DFT results

- the reaction SiH4* → SiH3* + H* on Rh(111) precovered with 2.5 Me-amd per nm², 1.57 nm² cell, Me-amd: N,N'-dimethylacetamidinate: r2SCAN+rVV10//rev-vdW-DF2 (remark: not checked against measurements; it may split as it lands; a bond is so stretched that an adsorbate may be little more than its pieces; the slab's lower magnetic state isn't used) reaction energy relative to isolated adsorbed species, without coadsorbate interactions -3.16 eV
- reaction AlH(Me-amd)* → Al(Me-amd)* + H* on Al-terminated NiAl(100), Me-amd: N,N'-dimethylacetamidinate: optB88-vdW//rev-vdW-DF2 (remark: this method puts whole depositions too far uphill) reaction energy relative to isolated adsorbed species, without coadsorbate interactions -0.05 eV
- dissociation of SiH3N(C(CH3)(NCH(CH3)2))(CH(CH3)2)* into iPr-amd* and SiH3* on the Cu(111) surface, iPr-amd: N,N'-diisopropylacetamidinate: r2SCAN+rVV10//rev-vdW-DF2 (remark: not checked against measurements; a lower, chelated state may have been missed) reaction energy relative to isolated adsorbed species, without coadsorbate interactions -0.11 eV
- Si(110):H with one H per top Si, etch step (*Si)(*SiH)SiI2 + I(g) → (*Si)SiI3 + *SiH• (I• breaking the Si-Si chain bond; once the site has reacted with 1 HI), cell area 1.25 nm²: rev-vdW-DF2//r2SCAN+rVV10 (remark: not checked against measurements; other bonds change too; without the halogen atom's spin-orbit coupling) reaction energy from the separated reactants to the product -1.75 eV